Computed values

Within r2SCAN+U, the copper chromium oxide Cu2CrO4 [I4_1/amd] is found to have a Cu-site Vzz of -12.3 ×10²¹ V/m², an EFG asymmetry parameter η at the Cu site of 0.09, a Cu quadrupolar coupling constant CQ (absolute value) of 65.7 MHz, a highest ν_NQR(Cu) of 32.9 MHz, a Cr-site Vzz of -1.36 ×10²¹ V/m² and an EFG asymmetry parameter η at the Cr site of 0.00.